First-principles data

Co2Al9 (P21/c), r2SCAN structure, axes a < b < c by PBEsol + Boltzmann transport with a constant relaxation time (remark: the same calculation in r2SCAN missed its lab check on Hall coefficients for a constant mean free path; so anisotropic that a polycrystal's value can lie far from the mean) → ordinary Hall coefficient R_0 in the weak-field limit at 295 K, averaged over directions (negative for electron-like carriers) 2.09 ×10⁻¹⁰ m³/C
RbTe6 (C2/c), r²SCAN geometry, b < a < c setting by HSE06 + Boltzmann transport with a constant mean free path (remark: the same calculation in r2SCAN missed its lab check; without dispersion, so weakly bound layers or chains may lie too far apart; so anisotropic that a polycrystal's value can lie far from the mean; numerically unsure, as it hardly conducts in one direction) → ordinary Hall coefficient R_0 in the weak-field limit at 295 K, averaged over directions (negative for electron-like carriers) 54.1 ×10⁻¹⁰ m³/C
AuITe2 (Pmma), relaxed using the r2SCAN functional, b the shortest axis and a the longest by r2SCAN + Boltzmann transport with a constant mean free path (remark: this method missed its lab check; without dispersion, so weakly bound layers or chains may lie too far apart; its Fermi surface is small, so slight doping could change this greatly; so anisotropic that a polycrystal's value can lie far from the mean) → ordinary R_H at 295 K (H ∥ a, low-field limit, negative if electron-like) 94.3 ×10⁻¹⁰ m³/C, ordinary Hall coefficient R_0 at 295 K in a weak field parallel to b (negative for electron-like carriers) -442 ×10⁻¹⁰ m³/C, R_H (ordinary, B → 0, B ∥ c, T = 295 K, negative if electron-like) -103 ×10⁻¹⁰ m³/C, ordinary Hall coefficient R_0 in the weak-field limit at 295 K, averaged over directions (negative for electron-like carriers) -150 ×10⁻¹⁰ m³/C
Ba (Im-3m), r2SCAN structure by HSE06 + Boltzmann transport with a constant mean free path (remark: the same calculation in r2SCAN missed its lab check; the structure isn't fully relaxed) → low-field Hall coefficient R_0 at T = 295 K 7.76 ×10⁻¹⁰ m³/C
La5Ni2Al3 (Cmcm), r2SCAN structure, axes b < c < a by HSE06 + Boltzmann transport with a constant mean free path (remark: the same calculation in r2SCAN missed its lab check; the mean Hall coefficient's sign depends on the scattering that is assumed) → ordinary R_H at 295 K (H ∥ a, low-field limit, negative if electron-like) 3.27 ×10⁻¹⁰ m³/C, ordinary Hall coefficient R_0 at 295 K in a weak field parallel to b (negative for electron-like carriers) -1.27 ×10⁻¹⁰ m³/C, R_H (ordinary, B → 0, B ∥ c, T = 295 K, negative if electron-like) 7.75 ×10⁻¹⁰ m³/C, ordinary Hall coefficient R_0 in the weak-field limit at 295 K, averaged over directions (negative for electron-like carriers) 3.25 ×10⁻¹⁰ m³/C
NbCoSi (Pnma), r2SCAN structure, axes b < a < c by LAK + Boltzmann transport with a constant mean free path (remark: the same calculation in r2SCAN missed its lab check; the mean Hall coefficient's sign depends on the scattering that is assumed) → ordinary R_H at 295 K (H ∥ a, low-field limit, negative if electron-like) -7.53 ×10⁻¹⁰ m³/C, ordinary Hall coefficient R_0 at 295 K in a weak field parallel to b (negative for electron-like carriers) 8.79 ×10⁻¹⁰ m³/C, R_H (ordinary, B → 0, B ∥ c, T = 295 K, negative if electron-like) 10.9 ×10⁻¹⁰ m³/C, ordinary Hall coefficient R_0 in the weak-field limit at 295 K, averaged over directions (negative for electron-like carriers) 4.05 ×10⁻¹⁰ m³/C
face-centered cubic Au, r²SCAN geometry by r2SCAN+SOC + Boltzmann transport with a constant mean free path (remark: the same calculation in r2SCAN missed its lab check) → low-field Hall coefficient R_0 at T = 295 K -0.660 ×10⁻¹⁰ m³/C
GeNi2 (P63/mmc), r²SCAN geometry by LAK + Boltzmann transport with a constant mean free path (remark: the same calculation in r2SCAN missed its lab check; the lattice has imaginary phonons at 295 K in one or more functionals) → ordinary R_H at 295 K (H ∥ a, low-field limit, negative if electron-like) 0.560 ×10⁻¹⁰ m³/C, R_H (ordinary, B → 0, B ∥ c, T = 295 K, negative if electron-like) 1.05 ×10⁻¹⁰ m³/C, ordinary Hall coefficient R_0 in the weak-field limit at 295 K, averaged over directions (negative for electron-like carriers) 0.723 ×10⁻¹⁰ m³/C